Simulation summary

Crystal, Symmetry, System, experiment, Theory, Remark, Calculated band gap Eg [eV]
Na4Cl3Br, P4/mmm, -, -, PW91, -, 3.20
HfVS3Se, -, 2D sheet, -, HSE06, -, 0.00
Ba3WS6, Fm-3m, -, -, TPSS, -, 0.16
rhombohedral BiFeO3, #161, "-1.5% equibiaxial strain in (0001), other strain components zero", -, r²SCAN, not the ground state, 0.00
tetragonal KTiO3, #99, -, -, PBE, -, 0.00
rock-salt BaSe, -, +1.2% uniaxial deformation along [111], "unstrained BaSe (NaCl type, Fm-3m): band gap = 3.42 eV (single crystal, 2 K, indirect, X conduction band to Gamma valence band)", GW (G0W0 from PBE), -, 3.08
Ga3Al3NAs5, Pmm2, -0.8% biaxial strain in the (001) plane, -, PBE, -, 0.48
antiperovskite Sc3InN, #221, "(001) biaxial strain, ε = +0.5%", -, PBEsol, -, 0.00
tetragonal MgGa2GeN4, #82, -, -, PBE0@PBE, -, 3.91
rhombohedral Li2TaNbO6, #148, -, -, PBEsol, -, 2.73
Sc2GaIn3N6, Cm, "-3% biaxial strain in the (100) plane, other dimensions held", -, PBE, -, 1.66
cubic CsPbBr3, #221, -2.4% uniaxial deformation along [110], -, HSE06@PBE, -, 2.31
trigonal Mo2S2SeTe, #156, -, -, HSE06@PBE, -, 0.88
K3HI2, P4/mmm, -, -, HSE06@PBE, -, 4.51
SiP2O7, P21/c, -, -, HSE06@PBE, -, 7.43
monoclinic HfZrCN, #10, P2/m (form 1) before relaxation, -, SCAN, -, 0.00